DFT results

| Formula | Space group | System | Theory | Remark | ΔHf [eV atom⁻¹] |
|---|---|---|---|---|---|
| Ti4SnSiC2 | P-6m2 | - | HSE06 | doubtful: it includes the strain energy of another functional's geometry | -0.87 |
| WCoGe | Pnma | - | PBEsol | - | -0.08 |
| NiPdPt6Ge4 | Pm | - | HSE06 | doubtful: it includes the strain energy of another functional's geometry | -0.53 |
| kesterite-type Cu2HgSnS4 | - | - | PBEsol | - | -0.35 |
| HfZr2Se3Te2S | Cm | - | HSE06+D3(BJ) | doubtful: it includes the strain energy of another functional's geometry | -1.38 |
| TaV2C2 | Immm | - | RPA@r2SCAN | - | -0.58 |
| SrRu2GeAs | Fmm2 | Fmm2 order | vdW-DF3-opt1 | doubtful: it includes the strain energy of another functional's geometry | -0.61 |
| Si2SSe3 | C2/m | C2/m order with 50% unlike pairs | rVV10 | - | -0.43 |
| Mg2TeSO8 | P-4m2 | - | r2SCAN | - | -1.82 |
| La2ScTe | R-3m | - | PBEsol | - | -0.50 |
| TaRu3 | Pmm2 | - | r2SCAN | - | -0.12 |
| SrCo2Ga2 | Fddd | - | LDA | doubtful: it includes the strain energy of another functional's geometry | -0.25 |